We ran MACE-MPA-0 (machine-learned potential) on GaAlCO [P3m1] (+3.6% uniaxial strain along [0001]) (remark: doubtful: it relaxed to a cell whose proportions differ from the given one's by over 8%) and found that its lowest optical-branch frequency at the BZ center (negative for an imaginary mode) is 121.3 cm-1.
When tetragonal BaS2 (barium sulfide) [I4/mmm, tetragonal] is calculated with PBEsol, the lowest optical-branch frequency at the BZ center (negative for an imaginary mode) is 45.14 cm-1.